Computed values

Within DFT (LDA), rhombohedral SrPb3S4 (R-3m) is found to have a computed lowest direct bandgap of 0.656 eV.
Within DFT-PBEsol, monoclinic SiSn (Cm) (under an applied pressure of 3 GPa) is found to have a lowest zone-centre optic mode frequency (negative when imaginary) of 28.67 cm^-1.
orthorhombic Ta4Pd5Pt (Cmmm) was studied in DFT (LDA) (remark: doubtful: it includes the strain energy of another functional's geometry), where its enthalpy of formation equals -0.42 eV/atom.
rhombohedral Rb4HgP2 (R-3m) was studied in DFT-r2SCAN, where its ρ_calc equals 3.563 g/cc, its mean nearest-neighbour distance equals 3.003 Å, its lattice parameter a equals 5.925 Å, its c lattice constant equals 27.80 Å and its Rb-site bond distance averaged over the first neighbor shell equals 3.796 Å.
beta-divanadium pentoxide (P21/m) was studied in DFT (LDA) (remark: doubtful: it includes the strain energy of another functional's geometry), where its enthalpy of formation equals -2.60 eV/atom. Experiment gives V2O5 (Pmmn) a formation enthalpy of -1558 kJ/mol (298 K).
Ba2TiSnO6 (Fm-3m) was studied in GW (G₀W₀@r2SCAN), where its computed electronic band gap equals 4.89 eV.
Within DFT-r2SCAN, trigonal Al3P2Sb (P3m1) (under uniaxial strain of -2.4% in the [11-20] direction) is found to have an average volume per atom of 22.9 A^3/atom.
Within PET-OMAD-S (machine-learned potential), tetragonal CaRuGa2 (P4/mmm) (remark: without LO-TO splitting) is found to have a maximum zone-center phonon frequency (no LO-TO splitting) of 217 cm^-1.
Within HSEsol, Ti3Pt3Ge2C (I-4m2) is found to have a computed lowest direct bandgap of 1.309 eV.
VSnS2Se2 (P-3m1) was studied in HSE06+D3(BJ), where its enthalpy of formation equals -0.70 eV/atom.
tetragonal Li2PbGeTe4 (I-42m) was studied in DFT-r2SCAN (remark: without LO-TO splitting), where its maximum zone-center phonon frequency (no LO-TO splitting) equals 335 cm^-1.
rhombohedral InGa6P7 (R3m) was studied in DFT-HSE06, where its computed lowest direct bandgap equals 2.027 eV.